Computed values

Calculations on Ag<sub>2</sub>Al<sub>2</sub>STe<sub>3</sub> (P1) (P1 site ordering, fraction of unlike pairs = 42%) with HSE06 yield a ΔH<sub>f</sub> of -0.57 eV/atom.